Calculations on an N atom (in C11H25HfN3; bonded to 2 C and Hf) of reacted HfCp(NMe2)3 (turned into C11H25HfN3 (with H2 from the slab, on O)) on (0001) face of low quartz (α-SiO$_2$), terminated by geminal silanols at 9.7 per nm² (coverage 0.70 per nm²) with r2SCAN ΔSCF on r2SCAN+rVV10 geometries (remark: its lab check passed, but had no case like this; other products may be lower) yield a core-level N 1s binding energy (from the vacuum level of the adsorbate-free surface, calibrated to one measured line) of 403.95 eV. With r2SCAN ΔSCF on HSE06 geometries, we obtain for an added N atom (bonded to 1 H at 1.02 Å, 1 O at 1.40 Å and 2 In at 2.13 to 2.16 Å; 1.1 Å into the amorphous In2O3 from the interface) at an O vacancy with added NH (charge +2; 1.3 Å into the amorphous In2O3 from the interface) in a stack of amorphous HfO2 on amorphous In2O3 (remark: atoms' shifts narrowly missed their lab check; one small model of the interface; includes a wider rearrangement of the stack) a core-level N 1s binding energy (from the valence band maximum of amorphous In2O3, calibrated to one measured line) of 397.89 eV.